Calculations on In7Sn2 (P-31m, #162) with r²SCAN yield a mean Bader basin volume (In) of 26.1 Å³ and a mean Bader basin volume (Sn) of 28.3 Å³.
With r²SCAN, we obtain for Ca5InSn4 (P4/mmm, #123) a mean Bader basin volume (Ca) of 15.3 Å³, a mean Bader basin volume (In) of 40.5 Å³ and a mean Bader basin volume (Sn) of 39.9 Å³.
Calculations on Hf5Co4Zn (P4/mmm, #123) with r²SCAN yield a mean Bader basin volume (Hf) of 14.6 Å³, a mean Bader basin volume (Co) of 17.9 Å³ and a mean Bader basin volume (Zn) of 18.5 Å³.
Calculations on Sr7CaMnFe7O24 (R3m, #160) with r²SCAN+U yield a mean Bader basin volume (Sr) of 15.0 Å³, a mean Bader basin volume (Ca) of 11.9 Å³, a mean Bader basin volume (Mn) of 6.6 Å³, a mean Bader basin volume (Fe) of 6.6 Å³ and a mean Bader basin volume (O) of 11.8 Å³.